amorphous-phase GeSe, reaction Ge-Se + HCl → Ge-Cl + H-Se of one molecule with one Ge-Se bond, at one 2.4 Å bond picked as typical, with the attacked Ge bonded to 2 Se and 2 Ge, and the leaving Se to 2 Ge at an angle of 96° to the bond, before the molecule comes | r²SCAN+rVV10 (remark: a learned potential made the glass) | atoms-in-molecules (AIM) charge on the Ge undergoing attack: 0.44 e | q$_{Bader}$(leaving Se): -0.52 e